Q: What does r2SCAN+U give for spinel Cr2MgO4 (temperature: 300)?
A: The r2SCAN+U BTE 4ph share of heat-carrying phonon scattering at room temperature is 3.8 % and the MFP above which phonons contribute half of κ_L at room temperature from the Boltzmann transport equation with r²SCAN+U is 249.3 nm.

Q: What does r2SCAN+U give for V3Ni2AgCa2O12 (P21/c, #14) (temperature: 300)?
A: The r2SCAN+U BTE 4ph share of heat-carrying phonon scattering at room temperature is 18.0 % and the MFP above which phonons contribute half of κ_L at room temperature from the Boltzmann transport equation with r²SCAN+U is 3.0 nm.

Task: estimate the r2SCAN+U result for VMg4O5 (R-3m, #166) (temperature: 300).
Answer: r2SCAN+U BTE 4ph share of heat-carrying phonon scattering at room temperature 10.6 %, MFP above which phonons contribute half of κ_L at room temperature from the Boltzmann transport equation with r²SCAN+U 23.6 nm and r2SCAN+U isotope effect P = κ_pure/κ_nat − 1 on the lattice thermal conductivity at room temperature 9.5 %

Q: What does r2SCAN+U give for Mg2FeAl3O8 (Imm2) (temperature: 300)?
A: The r2SCAN+U BTE 4ph share of heat-carrying phonon scattering at room temperature is 2.4 % and the MFP above which phonons contribute half of κ_L at room temperature from the Boltzmann transport equation with r²SCAN+U is 115.8 nm.

Task: estimate the r2SCAN+U result for Pd3CuO4 (Pmna, #53) (temperature: 300).
Answer: r2SCAN+U BTE 4ph share of heat-carrying phonon scattering at room temperature 8.9 %, MFP above which phonons contribute half of κ_L at room temperature from the Boltzmann transport equation with r²SCAN+U 170.0 nm and r2SCAN+U isotope effect P = κ_pure/κ_nat − 1 on the lattice thermal conductivity at room temperature 8.9 %

Task: estimate the r2SCAN+U result for Pd4NiO5 (P42/m, #84) (temperature: 300).
Answer: r2SCAN+U BTE 4ph share of heat-carrying phonon scattering at room temperature 10.0 %, MFP above which phonons contribute half of κ_L at room temperature from the Boltzmann transport equation with r²SCAN+U 185.1 nm and r2SCAN+U isotope effect P = κ_pure/κ_nat − 1 on the lattice thermal conductivity at room temperature 9.0 %

Q: What does r2SCAN+U give for zeta-V2O5 (temperature: 300)?
A: The r2SCAN+U BTE 4ph share of heat-carrying phonon scattering at room temperature is 13.8 % and the MFP above which phonons contribute half of κ_L at room temperature from the Boltzmann transport equation with r²SCAN+U is 28.1 nm.

Task: estimate the r2SCAN+U result for Al2Ni2Ge2O9 (P-3c1, #165) (temperature: 300).
Answer: r2SCAN+U BTE 4ph share of heat-carrying phonon scattering at room temperature 3.2 % and MFP above which phonons contribute half of κ_L at room temperature from the Boltzmann transport equation with r²SCAN+U 85.4 nm

Q: What does r2SCAN+U give for K2Cu2(SeO3)3 (C2/m) (temperature: 300)?
A: The r2SCAN+U BTE 4ph share of heat-carrying phonon scattering at room temperature is 26.0 % and the MFP above which phonons contribute half of κ_L at room temperature from the Boltzmann transport equation with r²SCAN+U is 4.3 nm.

Task: estimate the r2SCAN+U result for Ni2Y2O7 (Fd-3m, #227).
Answer: r2SCAN+U BTE 4ph share of heat-carrying phonon scattering at room temperature 11.4 % and r2SCAN+U isotope effect P = κ_pure/κ_nat − 1 on the lattice thermal conductivity at room temperature 0.7 %

Task: estimate the r2SCAN+U result for VO (P63/mmc) (temperature: 300).
Answer: r2SCAN+U BTE 4ph share of heat-carrying phonon scattering at room temperature 7.9 % and MFP above which phonons contribute half of κ_L at room temperature from the Boltzmann transport equation with r²SCAN+U 117.3 nm

Task: estimate the r2SCAN+U result for CuNd2SbO7 (Imma, #74) (temperature: 300).
Answer: r2SCAN+U BTE 4ph share of heat-carrying phonon scattering at room temperature 18.0 % and MFP above which phonons contribute half of κ_L at room temperature from the Boltzmann transport equation with r²SCAN+U 29.4 nm

Task: estimate the r2SCAN+U result for VAl3O6 (R3, #146) (temperature: 300, grain: 20).
Answer: r2SCAN+U BTE 4ph share of heat-carrying phonon scattering at room temperature 2.4 % and MFP above which phonons contribute half of κ_L at room temperature from the Boltzmann transport equation with r²SCAN+U 41.5 nm

Task: estimate the r2SCAN+U result for Cr12Ni8Tl3Cs5O48 (R3, #146) (temperature: 300).
Answer: r2SCAN+U BTE 4ph share of heat-carrying phonon scattering at room temperature 27.7 % and MFP above which phonons contribute half of κ_L at room temperature from the Boltzmann transport equation with r²SCAN+U 2.6 nm

Q: What does r2SCAN+U give for Mn2CoCsO6 (P63/mcm, #193) (temperature: 300)?
A: The r2SCAN+U BTE 4ph share of heat-carrying phonon scattering at room temperature is 5.7 % and the MFP above which phonons contribute half of κ_L at room temperature from the Boltzmann transport equation with r²SCAN+U is 44.9 nm.

Q: What does r2SCAN+U give for NiMgO2 (R-3m, #166) (temperature: 300)?
A: The r2SCAN+U BTE 4ph share of heat-carrying phonon scattering at room temperature is 6.0 % and the MFP above which phonons contribute half of κ_L at room temperature from the Boltzmann transport equation with r²SCAN+U is 47.0 nm.